RbNbO3 (P-1) by DFT-r2SCAN → net magnetization 0.00 Bohr magnetons per atom
magnesium aluminate (Pc) by DFT-r2SCAN → net magnetization 0.00 Bohr magnetons per atom
ScTaO3S (P-1) by r²SCAN+rVV10 → net magnetization 0.00 Bohr magnetons per atom
iron monoaluminide (P4/mmm) by r²SCAN+rVV10 → net magnetization 0.00 Bohr magnetons per atom
magnesium metagermanate (Cc) by DFT-r2SCAN → net magnetization 0.00 Bohr magnetons per atom
FeTa2Te6 (C2/m) by r²SCAN+rVV10 → net magnetization 0.27 Bohr magnetons per atom
ZrMnB4 (P6/mmm) by DFT-r2SCAN → net magnetization 0.00 Bohr magnetons per atom
FeAlB (Cmcm) by DFT-r2SCAN → net magnetization 0.49 Bohr magnetons per atom
K5HfO3N (P4/nmm) by DFT-r2SCAN → net magnetization 0.00 Bohr magnetons per atom
Ba5Ti4Ge(BO3)10 (C2/c) by r²SCAN+rVV10 → net magnetization 0.00 Bohr magnetons per atom
magnesium orthosilicate (Imm2) by DFT-r2SCAN → net magnetization 0.00 Bohr magnetons per atom
SrGa2As2O7 (R32) by DFT-r2SCAN → net magnetization 0.00 Bohr magnetons per atom
Fe12Si2O21(OH)2 (C2) by r²SCAN+U+rVV10 → net magnetization 0.00 Bohr magnetons per atom
InGaS3 (Pnnm) by r²SCAN+rVV10 → net magnetization 0.00 Bohr magnetons per atom
Cr2RuS5 (C2/c) by r²SCAN+rVV10 (remark: the magnetic order is undecided) → net magnetization 0.15 Bohr magnetons per atom
BaLaMn2O5 (P4/nmm) by r²SCAN+U → net magnetization 0.00 Bohr magnetons per atom